Calculated properties

Ti2CN (space group R-3m) (+6.75% shear strain between [0001] and [11-20]) was studied in optB88-vdW, where its computed bandgap equals 0.00 eV.
Cd2SeTe (space group P-4m2, #115) was studied in HSE06@PBE, where its computed bandgap equals 1.24 eV.
ZrSi5N8 (space group I-4, #82) was studied in DFT-PBEsol, where its computed bandgap equals 3.16 eV.
Cu2InGaO4 (space group P-3m1) (+2% biaxial strain in the (10-10) plane) was studied in PBEsol+U+D3, where its computed bandgap equals 0.30 eV.